DFT results

| compound | case | method | remark | 0 K thermochemical limit for the reaction [eV] |
|---|---|---|---|---|
| gas-phase negative ion formation via e⁻ + MoF5(NCO) → MoF4(NCO)⁻ + F | - | ωB97M-V//ωB97X-D3(BJ) | not checked against measurements; far from the other functionals | -0.31 |
| gas-phase DEA reaction e⁻ + SbBr → Sb⁻ + Br | - | ωB97M-V//ωB97X-D3(BJ) | not checked against measurements | 1.51 |
| gas-phase ion-pair formation e⁻ + SiH(OMe) → SiH⁻ + OCH3⁺ (rearranged) + e⁻ | - | r2SCAN-D4//ωB97X-D3(BJ) | not checked against measurements | 10.38 |
| electron-induced ion-pair dissociation of gaseous Si(SiH3)F2 into SiH3⁺ and SiF2⁻ | - | ωB97M-V//ωB97X-D3(BJ) | not checked against measurements | 8.82 |
| the gas-phase dissociative ionization e⁻ + GaF3(OMe2) → GaF2(OMe2)⁺ + F + 2 e⁻ | - | ωB97M-V//ωB97X-D3(BJ) | not checked against measurements | 12.58 |
| gas-phase dissociative ionization e⁻ + dmae → (CH3)2NCH2CHO⁺ + H + 2 e⁻ | parent molecule: 2-dimethylaminoethoxyl radical | PBE0-D3(BJ)//ωB97X-D3(BJ) | not checked against measurements | 8.61 |
| gas-phase dissociative electron attachment e⁻ + SnMe2(vinyl) → SnMe(vinyl) + CH3⁻ | - | r2SCAN-D4//ωB97X-D3(BJ) | not checked against measurements | 1.68 |
| gas-phase dissociative electron attachment e⁻ + Htfac → CF3C(OH)CHCO⁻ (rearranged) + CH3 | parent molecule: trifluoroacetylacetone (enol) | r2SCAN-D4//ωB97X-D3(BJ) | not checked against measurements | 0.10 |
| the gas-phase dissociative ionization e⁻ + Mo(C4H6)(CO)3 → Mo(C4H6)(CO)2⁺ + CO + 2 e⁻ | ligand: butadiene | ωB97M-V//ωB97X-D3(BJ) | not checked against measurements; far from the other functionals; a ground state's spin is unsure | 8.65 |
| F⁻ formation from gaseous MoH2F by electron-induced ion-pair dissociation, leaving a rearranged MoH2⁺ fragment | - | PBE0-D3(BJ)//ωB97X-D3(BJ) | not checked against measurements | 8.95 |
| the gas-phase ion-pair formation e⁻ + ScH(NHMe)2 → Sc(NHMe)2⁺ + H⁻ + e⁻ | - | ωB97M-V//ωB97X-D3(BJ) | not checked against measurements | 7.93 |
| dissociative electron ionisation of an isolated MoI4 molecule giving neutral MoI3, I⁺ and 2 outgoing electrons | - | CCSD(T)//ωB97X-D3(BJ) | not checked against measurements; includes a large, rough spin-orbit shift | 12.49 |
| the gas-phase dissociative ionization e⁻ + SiCl4(PMe3) → SiCl3(PMe3) + Cl⁺ + 2 e⁻ | - | PBE0-D3(BJ)//ωB97X-D3(BJ) | not checked against measurements | 17.05 |
| the gas-phase dissociative electron attachment e⁻ + AlCl(OtBu) → AlCl⁻ + OtBu | - | ωB97M-V//ωB97X-D3(BJ) | not checked against measurements | 2.70 |
| gas-phase dissociative ionization e⁻ + Y(vinyl)Cl2 → YCl2 + C2H3⁺ + 2 e⁻ | - | ωB97M-V//ωB97X-D3(BJ) | not checked against measurements | 12.04 |
| dipolar dissociation (DD) channel e⁻ + SiHFCl2 → F⁻ + [SiHCl2]⁺ + e⁻ (gas phase) | - | PBE0-D3(BJ)//ωB97X-D3(BJ) | not checked against measurements | 11.04 |
| gas-phase dissociative electron attachment e⁻ + SiMe(NH2)3 → SiMe(NH2)2 + NH2⁻ | - | r2SCAN-D4//ωB97X-D3(BJ) | not checked against measurements | 3.93 |
| dissociative ionization of gas-phase GaF(NH2) by electron impact to give Ga(NH2)⁺ + F + 2e⁻ | - | PBE0-D3(BJ)//ωB97X-D3(BJ) | not checked against measurements | 11.92 |
| electron-impact ion-pair formation from gas-phase CF3SH yielding CF3⁺ and SH⁻ | parent molecule: trifluoromethanethiol | CCSD(T)//ωB97X-D3(BJ) | not checked against measurements | 10.06 |
| reaction CHF2CH2(g) + e⁻ → CHF2(g) + CH2⁻(g) | parent molecule: 2,2-difluoroethyl radical | CCSD(T)//ωB97X-D3(BJ) | not checked against measurements | 3.73 |
| gas-phase dissociative ionization e⁻ + BH3(SMe2) → BH3⁺ + Me2S + 2 e⁻ | - | B2GP-PLYP-D3(BJ)//ωB97X-D3(BJ) | not checked against measurements | 12.85 |
| gas-phase dissociative electron attachment e⁻ + Zr(CH2tBu)Cl3 → Zr(CH2tBu)Cl2⁻ + Cl | - | B2GP-PLYP-D3(BJ)//ωB97X-D3(BJ) | not checked against measurements; a ground state's spin is unsure | 4.10 |
| gas-phase ion-pair formation e⁻ + Hf(NMe2)3(OiPr) → Hf(NMe2)3⁺ + OiPr⁻ + e⁻ | - | B2GP-PLYP-D3(BJ)//ωB97X-D3(BJ) | not checked against measurements | 8.88 |
| electron-attachment-induced cleavage of vapor-phase WF3Cl into neutral WF2Cl and the atomic fluorine anion | - | CCSD(T)//ωB97X-D3(BJ) | not checked against measurements; a ground state's spin is unsure | 1.80 |
| dissociative electron ionisation of an isolated GaBr3 molecule giving neutral GaBr2, Br⁺ and 2 outgoing electrons | - | CCSD(T)//ωB97X-D3(BJ) | not checked against measurements | 15.19 |
| dissociative electron ionisation of an isolated AgCl(C2H4) molecule giving neutral Ag(C2H4), Cl⁺ and 2 outgoing electrons | - | B2GP-PLYP-D3(BJ)//ωB97X-D3(BJ) | not checked against measurements | 17.05 |
| electron-attachment-induced cleavage of vapor-phase SiClI2 into neutral SiI2 and the atomic chlorine anion | - | B2GP-PLYP-D3(BJ)//ωB97X-D3(BJ) | not checked against measurements | -0.56 |
| dissociative ionization of gas-phase SiH2I by electron impact to give SiHI⁺ + H + 2e⁻ | - | CCSD(T)//ωB97X-D3(BJ) | not checked against measurements | 11.26 |
| gas-phase dissociative ionization e⁻ + tBu-amd → CH3CNC(CH3)3⁺ + NtBu + 2 e⁻ | parent molecule: the neutral radical of the N,N'-di-tert-butylacetamidinato ligand | r2SCAN-D4//ωB97X-D3(BJ) | not checked against measurements | 8.43 |
| the gas-phase dissociative electron attachment e⁻ + MeOCH2CH2OMe → CH3OCH2CH2O + CH3⁻ | parent molecule: 1,2-dimethoxyethane | r2SCAN-D4//ωB97X-D3(BJ) | not checked against measurements | 3.24 |
| dipolar dissociation (DD) channel e⁻ + SiHCl2Br → Br⁻ + [SiHCl2]⁺ + e⁻ (gas phase) | - | r2SCAN-D4//ωB97X-D3(BJ) | not checked against measurements | 8.49 |
| electron-impact polar dissociation of B(OH) gas to OH⁻ + B⁺ | - | ωB97M-V//ωB97X-D3(BJ) | not checked against measurements | 13.39 |